{"compound": "alpha-cristobalite SiO₂ (101) surface carrying 4.9 × 10¹⁴ single silanols/cm²", "system": "band of the O-H stretch of weakly hydrogen-bonded OH bonded to Si (the higher in wavenumber of 2 such; one mode per cell) at the reacting site before the step O-HfI3* + H2O → O-HfI2(OH)* + HI (earlier: HfI4 binds at O-H and loses I as HI), 1.6 nm² cell", "method": "PBEsol", "mean bond length ⟨r⟩ of the stretching bonds [Å]": 0.977}